Task: estimate the r²SCAN+U result for K4U3MoO12 [I4/mmm].
Answer: number of 4d electrons per molybdenum atom in filled states 4.0, centre of gravity of the occupied Mo 4d states with respect to the top of the valence band -2.42 eV, number of 2p electrons per oxygen atom in filled states 4.7 and centre of gravity of the occupied O 2p states with respect to the top of the valence band -3.12 eV